First-principles data

r2SCAN+rVV10 run on initially bare Pd(100), after adsorbing 13.2 Cl per nm², 1.21 nm² cell (remark: a rebuilt layer, which a real surface needn't reach; from a provisional projection; its electronic state is in doubt; r2SCAN+rVV10's magnetism here may be an artefact) finished: ICOHP_avg before modification (unbroken backbonds to Pd neighbors, lifted surface Pd coordinated to 4 added Cl) = -1.06 eV, ICOHP averaged over the remaining back bonds to Pd after the modification step, for a lifted surface Pd bonded to 4 of the added Cl atoms = -0.50 eV